DFT results

Compound; Space group; Theory; Lowest zone-center optical phonon frequency (negative if imaginary) [cm^-1]
RuNiAl2; #123; MACE-MPA-0 (machine-learned potential); 151.0
Mo3Ir4Co; #35; DFT-PBEsol; 91.03
LiTa3O8; P21/c; MACE-MPA-0 (machine-learned potential); 45.73
Cs2AgRhF6; Fm-3m; LDA+U; 72.26